Formula & Space group & Theory & Remark & ΔHf [eV atom⁻¹] \\
\hline
BaSrZnAl & R3m & r2SCAN+SOC & doubtful: it includes the strain energy of another functional's geometry & -0.21 \\
La5PAs4 & Immm & LDA & doubtful: it includes the strain energy of another functional's geometry & -1.57 \\